Calculated properties

compound	space group	theory	volume [Å³/atom]
NiRhIrPt	P4mm	r2SCAN	13.5
Ba2CaTe2	P4/mbm, tetragonal	r2SCAN+rVV10	38.1